First-principles data

At the r2SCAN meta-GGA level, Mn3Ga (Pm-3n) (remark: not the ground state; doubtful) shows a DOS within ~0.2 eV of E_F of 1.206 states/eV per atom. According to r2SCAN meta-GGA, In2CuSn (Pm) has a DOS within ~0.2 eV of E_F of 0.328 states/eV per atom and a Fermi velocity averaged over the Fermi surface of 9.581 10⁵ m/s.